With harmonic transition-state theory on rev-vdW-DF2, we obtain for RuOF4* → RuOF3* + F* on Ru(0001) precovered with 15.7 Zn/nm² (A = 1.02 nm²) (remark: this method missed its lab check on clean surfaces' barriers; the barrier may be far too high, as the path may not begin at the reactant's lowest pose; may be too fast, as any rise to the separated fragments isn't counted) a log10 of the reaction probability per collision from the gas (300 °C) of 0.0.
With harmonic transition-state theory on rev-vdW-DF2, we obtain for the reaction Rh(cod)(Cp)* → Rh(cyclo[CCHCHCHCH])(cod)* + H* on Rh(211) precovered with 1.1 (Cp) per nm² (1.78 nm² cell, cod: 1,5-cyclooctadiene) (remark: this method missed its lab check on clean surfaces' barriers; may be too fast, as any rise to the separated fragments isn't counted) a log10 of the reaction probability per collision from the gas (300 °C, if the layer doesn't block it) of 0.0.
Calculations on the dissociation of adsorbed RuH2(PF3)4 into adsorbed RuH(PF3)4 and adsorbed H on the Al-terminated (100) surface of RuAl precovered with 13.6 H per nm² (A = 1.61 nm²) with harmonic transition-state theory on RPBE//rev-vdW-DF2 (remark: any barrier to entering the layer is left out; only an estimate, as no saddle converged; may be too fast, as any rise to the separated fragments isn't counted) yield a log10 of the reaction probability per collision from the gas (300 °C, if the layer doesn't block it) of -6.9.
With harmonic transition-state theory on optB88-vdW//rev-vdW-DF2, we obtain for H2O2* → OOH* + H* on EtCp-precovered Ir(111) (1.9 EtCp/nm²) (A = 1.61 nm²) (remark: the same calculation in rev-vdW-DF2 missed its lab check on clean surfaces' barriers; any barrier to entering the layer is left out) a log10 of the reaction probability per collision from the gas (300 °C, if the layer doesn't block it) of 0.0.
With harmonic transition-state theory on RPBE//rev-vdW-DF2, we obtain for loss of a (CH3)3CN ligand from adsorbed Mo((CH3)3CN)2Cl2 to give adsorbed Mo((CH3)3CN)Cl2 and adsorbed (CH3)3CN on Mo(110) carrying 11.4 Si per nm² (A = 1.75 nm²) (remark: the barrier may be too high, as the path starts above the reactants' lowest state; the surface itself rearranges; may be too fast, as any rise to the separated fragments isn't counted) a log10 of the reaction probability per collision from the gas (300 °C) of -20.1.
Calculations on the elementary step Ni(CH2CHCH2)2(ads) → Ni(CH2CHCH2)(CH2CCH2)(ads) + H(ads) on N(CH3)2-precovered (2.9 nm⁻²) δ-Ni2Si(100) with Ni termination, indexed in the b < a < c setting (A = 1.05 nm²) with harmonic transition-state theory on optB88-vdW//rev-vdW-DF2 (remark: the same calculation in rev-vdW-DF2 missed its lab check on clean surfaces' barriers; the layer rearranges into a higher form than its reference, and a lower one may exist; may be too fast, as any rise to the separated fragments isn't counted) yield a log10 of the reaction probability per collision from the gas (300 °C, if the layer doesn't block it) of -1.4.
With harmonic transition-state theory on RPBE//rev-vdW-DF2, we obtain for the decomposition of SiH2Cl2* to SiH2Cl* + Cl* over silicon-terminated TaSi2(10-12) with preadsorbed fluorine (15.7 atoms/nm²) (A = 1.53 nm²) (remark: the layer has a lower arrangement that the search missed; the surface itself rearranges; counts from the reactant's rearranged layer; the top may be too high, as its layer is in a higher form than the reactant's; the search may have missed a lower arrangement of the layer; may include a further rebuilding of the surface) a log10 of the reaction probability per collision from the gas (300 °C, if the layer doesn't block it) of -38.7.
With harmonic transition-state theory on RPBE//rev-vdW-DF2, we obtain for the reaction ScCp2Cl* → ScCpCl* + (Cp)* on Al/Sc-terminated Al3Sc(111) precovered with 6.9 CH3 per nm² (A = 2.03 nm²) (remark: the barrier may be far too high, as the path may not begin at the reactant's lowest pose; DFT didn't follow the whole path; may be too fast, as any rise to the separated fragments isn't counted) a log10 of the reaction probability per collision from the gas (300 °C, if the layer doesn't block it) of -35.3.
Calculations on the reaction TiCpCl3* → TiCl3* + (Cp)* on Al-terminated γ-TiAl(110) precovered with 7.3 CH3 per nm² (1.37 nm² cell) with harmonic transition-state theory on rev-vdW-DF2 (remark: this method missed its lab check on clean surfaces' barriers; the saddle has no imaginary mode on a rigid slab; the surface itself rearranges; the program warned about an electronic state; counts from the reactant's rearranged layer; a lower path may have been missed; DFT didn't follow the whole path; may be too fast, as any rise to the separated fragments isn't counted) yield a log10 of the reaction probability per collision from the gas (300 °C, if the layer doesn't block it) of -10.0.
With harmonic transition-state theory on optB88-vdW//rev-vdW-DF2, we obtain for the reaction SiH2I2* → SiHI2* + H* on Si-terminated tetragonal WSi2(112) precovered with 9.6 CO per nm² (1.24 nm² cell) (remark: the same calculation in rev-vdW-DF2 missed its lab check on clean surfaces' barriers; the layer has a lower arrangement that the search missed; the surface itself rearranges; counts from the reactant's rearranged layer; the search may have missed a lower arrangement of the layer; may include a further rebuilding of the surface; the layer is metastable; only an estimate, as no saddle converged) a log10 of the reaction probability per collision from the gas (300 °C, if the layer doesn't block it) of -16.6.
Calculations on the elementary step SiH3Cl* → SiH2Cl* + H* over Ni/Si-terminated NiSi(111) with 7.8 Ni adatoms per nm² (A = 1.16 nm²) with harmonic transition-state theory on RPBE//rev-vdW-DF2 (remark: the saddle is mainly another motion than the bond's breaking) yield a log10 of the reaction probability per collision from the gas (300 °C) of 0.0.
With harmonic transition-state theory on optB88-vdW//rev-vdW-DF2, we obtain for the reaction RhCl(CO)2* → RhCl(CO)* + CO* on Si-terminated MnP-type RhSi(011) (axes b < a < c) precovered with 7.6 CH3 per nm² (A = 1.58 nm²) (remark: the same calculation in rev-vdW-DF2 missed its lab check on clean surfaces' barriers; the layer rearranges into a higher form than its reference, and a lower one may exist; the search may have missed a lower arrangement of the layer; the barrier may be far too high, as the top wasn't joined to the reactant; no saddle, as the path falls straight to the products; may be too fast, as any rise to the separated fragments isn't counted) a log10 of the reaction probability per collision from the gas (300 °C, if the layer doesn't block it) of 0.0.
Calculations on the reaction Co(iPr-amd)2* → Co(CH3CH(CH3)NC(CH2)NCH(CH3)CH3)(iPr-amd)* + H* on Si-terminated CoSi2(111) precovered with 2.0 N(CH3)2 per nm² (1.49 nm² cell, iPr-amd: N,N'-diisopropylacetamidinate) with harmonic transition-state theory on RPBE//rev-vdW-DF2 (remark: may be too fast, as any rise to the separated fragments isn't counted; may be bound too weakly, as this method favours another spin) yield a log10 of the reaction probability per collision from the gas (300 °C, if the layer doesn't block it) of -33.7.
Calculations on the reaction AlH3(N(CH3)3)* → AlH2(N(CH3)3)* + H* on Al/Ir-terminated IrAl(110) precovered with 15.6 Ir per nm² (A = 1.02 nm²) with harmonic transition-state theory on rev-vdW-DF2 (remark: this method missed its lab check on clean surfaces' barriers; may be too fast, as any rise to the separated fragments isn't counted) yield a log10 of the reaction probability per collision from the gas (300 °C) of 0.0.
With harmonic transition-state theory on optB88-vdW//rev-vdW-DF2, we obtain for the reaction H2* → 2 H* on Si-terminated C54-TiSi2(111) precovered with 10.3 Cl per nm² (A = 1.36 nm²) (remark: the same calculation in rev-vdW-DF2 missed its lab check on clean surfaces' barriers; the layer has a lower arrangement that the search missed; the barrier may be far too high, as the path may not begin at the reactant's lowest pose; the surface itself rearranges; counts from the reactant's rearranged layer; the top may be too high, as its layer is in a higher form than the reactant's; may include a further rebuilding of the surface) a log10 of the reaction probability per collision from the gas (300 °C, if the layer doesn't block it) of -5.5.
With harmonic transition-state theory on RPBE//rev-vdW-DF2, we obtain for AlH(CH3)2(ads) → AlH(CH3)(ads) + CH3(ads) on the Al-terminated (110) surface of Al3Ti at a N(CH3)2 precoverage of 3.6 nm⁻² (A = 1.4 nm²) (remark: the saddle has no imaginary mode on a rigid slab; the layer rearranges into a higher form than its reference, and a lower one may exist; any barrier to entering the layer is left out) a log10 of the reaction probability per collision from the gas (300 °C, if the layer doesn't block it) of -7.8.
With harmonic transition-state theory on RPBE//rev-vdW-DF2, we obtain for Ni(PF3)4* → Ni(PF3)3* + PF3* on C2H5-precovered (4.9 nm⁻²) Al/Ni-terminated NiAl(110) (A = 1.64 nm²) (remark: no saddle was found on the path; may be too fast, as any rise to the separated fragments isn't counted) a log10 of the reaction probability per collision from the gas (300 °C, if the layer doesn't block it) of -17.7.
Calculations on the reaction Mo(C6H6)2* → Mo(C6H6)* + C6H6* on Si-terminated tetragonal MoSi2(112) precovered with 1.2 C6H6 per nm² (A = 1.65 nm²) with harmonic transition-state theory on optB88-vdW//rev-vdW-DF2 (remark: the same calculation in rev-vdW-DF2 missed its lab check on clean surfaces' barriers; the path may rise further; any barrier to entering the layer is left out; only an estimate, as no saddle converged; may be too fast, as any rise to the separated fragments isn't counted) yield a log10 of the reaction probability per collision from the gas (300 °C, if the layer doesn't block it) of 0.0.
With harmonic transition-state theory on rev-vdW-DF2, we obtain for the reaction Pt(CH3)3(Cp)* → Pt(CH3)2(Cp)* + CH3* on Si-terminated PtSi(011) (axes b < a < c) precovered with 17.7 Pt per nm² (A = 1.58 nm²) (remark: this method missed its lab check on clean surfaces' barriers; the barrier may be far too high, as the path may not begin at the reactant's lowest pose; may be too fast, as any rise to the separated fragments isn't counted) a log10 of the reaction probability per collision from the gas (300 °C) of 0.0.
With harmonic transition-state theory on optB88-vdW//rev-vdW-DF2, we obtain for the reaction H2* → 2 H* on Si-terminated Mo3Si(110) precovered with 17.7 H per nm² (A = 1.35 nm²) (remark: the same calculation in rev-vdW-DF2 missed its lab check on clean surfaces' barriers; the layer rearranges into a higher form than its reference, and a lower one may exist; the search may have missed a lower arrangement of the layer) a log10 of the reaction probability per collision from the gas (300 °C, if the layer doesn't block it) of -6.5.
Calculations on cleavage of Si3H8* into SiH3SiHSiH3* + H* on a NiSi2(111) slab terminated by Si and pre-covered by 5.2 CH2CHCH2 per nm² (A = 1.15 nm²) with harmonic transition-state theory on rev-vdW-DF2 (remark: this method missed its lab check on clean surfaces' barriers; the layer has a lower arrangement that the search missed; the surface itself rearranges; the layer rearranges into a lower form than its reference; the search may have missed a lower arrangement of the layer; the barrier may be too low, as DFT didn't follow the whole path) yield a log10 of the reaction probability per collision from the gas (300 °C, if the layer doesn't block it) of -13.2.
Calculations on the reaction RuCl4* → RuCl3* + Cl* on Ru/Si-terminated CsCl-type RuSi(110) with 7.2 CH3 per nm² preadsorbed (A = 0.97 nm²) with harmonic transition-state theory on RPBE//rev-vdW-DF2 (remark: the saddle has no imaginary mode on a rigid slab; the surface itself rearranges; the layer rearranges into a higher form than its reference, and a lower one may exist; may be too fast, as any rise to the separated fragments isn't counted) yield a log10 of the reaction probability per collision from the gas (300 °C, if the layer doesn't block it) of -26.3.
With harmonic transition-state theory on RPBE//rev-vdW-DF2, we obtain for the decomposition of AlI3* to AlI2* + I* over aluminum-terminated Al3Ta(110) with preadsorbed bromine (7.2 atoms/nm²) (A = 1.4 nm²) (remark: the layer has a lower arrangement that the search missed; the surface itself rearranges; counts from the reactant's rearranged layer; may include a further rebuilding of the surface; any barrier to entering the layer is left out; may be too fast, as any rise to the separated fragments isn't counted) a log10 of the reaction probability per collision from the gas (300 °C, if the layer doesn't block it) of -13.0.
Calculations on SiI2(CH3)2* dissociation into SiI2CH3* and CH3* on Cu(111) with harmonic transition-state theory on RPBE//rev-vdW-DF2 (remark: the path may rise further; only an estimate, as no saddle converged; further bonds break past the saddle) yield a log10 of the reaction probability per collision from the gas (300 °C) of -20.4.